Simulation summary

Mo4Co2C (Fd-3m), (100) surface, ending in 2 Co over Mo by r2SCAN → workfunction 4.52 eV